formula, case, theory, remark, result
the reaction CHCCHCHCCH2C* + O* → CCH2CCHCHCC* + OH* on Ir(100), -, RPBE//rev-vdW-DF2, not checked against measurements, reaction energy with each species adsorbed separately 0.26 eV
As vacancy with extra O near the As-terminated In0.5Ga0.5As(001)/Al2O3 interface, "1.1 Å into the In0.5Ga0.5As from interface 1, the upper As-terminated (001) face of In0.5Ga0.5As against Al2O3", hybrid DFT (HSE06), one site in one model; not checked against measurements, "binding energy of O relative to a free O atom (positive if bound), charge state +1 before and after binding 6.06 eV; binding energy of O relative to a free O atom (positive if bound), charge state 0 before and after binding 5.97 eV; binding energy (BE) relative to gas-phase atomic O (EF − E_VBM = 0 in In0.5Ga0.5As, positive means bound) 5.72 eV; energy gain on capture of a neutral O atom from vacuum (Fermi level at the centre of the In0.5Ga0.5As gap, positive if exothermic) 6.06 eV"